First-principles data

- reaction Ni(CH2CHCH2)(Cp)* → Ni(CH2CHCH2)* + (Cp)* on Al/Ni-terminated NiAl(110) precovered with 12.8 Al per nm², periodic surface cell of 0.94 square nanometres: r2SCAN+rVV10//rev-vdW-DF2 (remark: the same calculation in rev-vdW-DF2 missed its lab check on clean surfaces' barriers; the barrier may be far too high, as the path may not begin at the reactant's lowest pose; the saddle has no imaginary mode on a rigid slab; DFT didn't follow the whole path; it binds differently on the clean surface; the clean surface's value is doubtful) energy of the transition state less that on the clean surface, both relative to the gas -1.46 eV
- SiC (polytype 4H, P63mc) with 7.6×10²⁰ cm⁻³ of O impurities at 1.56% occupancy of the Si sublattice, supercell with periodic neutral dopants, hexagonal site, 4 nearest-neighbour C, lattice vectors of the undoped host (r2SCAN), site symmetry m, scalar-relativistic (no SOC): TASK on r2SCAN geometries (remark: not checked against measurements; another form is close in energy, and other methods may prefer it) shift on doping of the lowest level into which the conduction band edge splits (minority spin) -0.002 eV, spectral weight of the lowest level into which the conduction band edge splits (minority spin) 28 %, shift on doping of the second-lowest level into which the conduction band edge splits (minority spin) 0.092 eV, spectral weight of the second-lowest level into which the conduction band edge splits (minority spin) 56 %, shift on doping of the third-lowest level into which the conduction band edge splits (minority spin) 0.405 eV, spectral weight of the third-lowest level into which the conduction band edge splits (minority spin) 7 %
- W(110)/w-Al0.67Sc0.33N(0001)/W(110) capacitor in short circuit, 8 cation planes thick, ordered alloy with zigzag chains of the rarer cation, bcc W strained to fit the film, abrupt single-domain model, with 1/3 N removed for each outermost cation at its top interface, polarized toward the top interface: RPBE on r2SCAN+rVV10 geometries (remark: not checked against measurements) shift of the top interface's electron barrier from the stoichiometric interface's -0.34 eV
- indium(III) arsenide, Cd-for-In substitution, q = -1, n_def = 1 × 10²⁰ cm⁻³, no scattering by free carriers: PBEsol (partly with r2SCAN force constants) + T-matrix and Boltzmann transport (remark: the same calculation in r2SCAN missed its lab check on dopants that give free carriers; the defect's scattering is probably a little low; the host's gap nearly or wholly closes in this functional) lattice thermal conductivity at 300 K (with only the defect's force-constant change) 17.4 W/(m K)
- gallium(III) arsenide, Rh-for-Ga substitution, μ_tot(q = +1) = 1 μB, μ_tot(q = 0) = 2 μB: r2SCAN (remark: the spin is unsure; such values missed their lab check) emission width at 0 K (electron capture at charge +1) 0.10 eV, emission width at 0 K (hole capture at charge 0) 0.09 eV
- alpha-quartz silicon dioxide, Bi-for-Si substitution, charge 0, spin 1/2, about C1 symmetry, nucleus: O with 1 Si at 1.61 Å and 1 Bi at 2.02 Å, 3.38 Å from the atom with the most spin: r2SCAN on HSE06 geometries quadrupole coupling eQVzz/h of ¹⁷O -5.66 MHz, net spin on the atom (in its Voronoi cell) 0.101 electrons
- isolated Ag adatom on hydroxylated α-Al2O3(0001) with 15.3 bridging OH per nm²: HSE06+D3(BJ)//r2SCAN+rVV10 (remark: the same calculation in r2SCAN+rVV10 missed its lab check on metal adatoms) adsorption energy from the free atom (negative if bound) -0.529 eV
- CoCl adsorbed on Al/Co-terminated CoAl(110) precovered with 6.6 Cl per nm², 0.91 nm² cell: optB88-vdW//rev-vdW-DF2 (remark: the same calculation in rev-vdW-DF2 missed its lab check on clean surfaces) formation energy (against Co(s), HCl(g) and H2(g)) 0.17 eV
- HfZrO4 in Cmmm, Re on Hf's site: HSE06 emission width at 300 K (electron capture at charge +1) 0.70 eV
- interfacial Cl replacing Sc in the CSL-matched Al3Sc(111)/AlN(000-1) interface with N-terminated wurtzite AlN, solute coverage 1 atom per 1.16 nm², 4:13 coincidence cell, 13.9° rotation, AlN strained 3.2% and 3.2%: PBEsol (remark: the same calculation in r2SCAN missed its lab check; an idealized interface, with no sites tried inside the AlN; a lower, rearranged form isn't counted; the conductor would break within itself first; the fracture surfaces are metastable) Rice-Wang change in the work of separation per solute atom (negative if embrittling) (solute on the Al3Sc fracture surface) -1.31 eV
- bond-breaking step HCOOH* → CHOH* + O* on chlorine-precovered molybdenum (321), 7.2 Cl nm⁻², periodic surface cell of 1.11 square nanometres: rev-vdW-DF2 (remark: the layer rearranges into a higher form than its reference, and a lower one may exist) O-C distance in the transition state (breaking bond) 1.86 Å, magnitude of the transition state's imaginary frequency (rigid slab) 422 cm-1, net Bader charge on the adsorbate in the transition state -1.14 e, zero-point correction to the forward barrier -0.04 eV
- a-In–Ga–Zn–O with cation ratio In:Ga:Zn = 10:1:1, O atom (bonded to 4 In; 3.68 Å from the defect) at an O vacancy (charge +2; the missing O was bonded to 4 In; nearest metals In at 2.1 Å, In at 2.4 Å, In at 2.4 Å, In at 2.7 Å and In at 3.6 Å): LAK on r2SCAN geometries (remark: such values missed their lab check; a learned potential made the glass) quadrupole coupling C_Q of ¹⁷O 2.02 MHz